First-principles data

HSE06 on r²SCAN+rVV10 geometries gives an isolated HfO2(110) slab of 2 cation layers cleaved from the bulk polar orthorhombic Pmn21 phase (clean slab, indexed to a 3.4 × 5.1 × 3.8 Å bulk cell) (remark: not checked against measurements; the k-mesh can miss a band edge) an IP (average of both sides) of 7.43 eV, an electron affinity averaged over both surfaces of 2.04 eV and a calculated band gap (counting any surface states) of 5.40 eV.
HSE06 on r²SCAN+rVV10 geometries gives an unsupported 8-cation-layer ZrO2 (100) slab cleaved from the cubic Fm-3m phase (uncovered surfaces, symmetry kept fixed) (remark: this method missed its lab check; keeps its phase only while its symmetry is held; the k-mesh can miss a band edge) an ionisation energy I from bulk Ev (mean of top and bottom faces) of 8.66 eV.
r²SCAN+rVV10 predicts that a slab model of the tetragonal Hf0.5Zr0.5O2 (100) surface (P42/nmc, free-standing, 8 cation layers) (Miller indices referred to a 3.6 × 3.6 × 5.2 Å cell, alternating Hf and Zr planes, under +3% biaxial strain, clean surfaces) (remark: the same calculation in HSE06 missed its lab check; it may have no barrier to the lower form; only metastable; the k-mesh can miss a band edge) has an ionisation energy I from bulk Ev (mean of top and bottom faces) of 7.06 eV.